Simulation summary

Compound & System & Theory & Ionisation energy [eV] \\
\hline
PbO (plumbous oxide) & two-dimensional (2D) nanosheet, uniaxial strain of +2% parallel to the shortest primitive vector, no Poisson relaxation & r2SCAN & 5.08 \\